Simulation summary

r²SCAN+rVV10 run on Mo(110), with half a layer of O in threefold hollows (2×1), surface Mo atom (bonded to O and 10 Mo, and to 2 C of the adsorbate; 0.9 Å below the adsorbate-free surface's top heavy atom) beside intact adsorbed CoCp(CO)2, coverage 0.89 per nm² finished: bond length Mo-O = 2.12 Å, shortest bond length Mo-Mo = 2.63 Å, longest bond length Mo-Mo = 3.36 Å, shortest bond length Mo-C (to the adsorbate) = 2.17 Å, longest bond length Mo-C (to the adsorbate) = 2.23 Å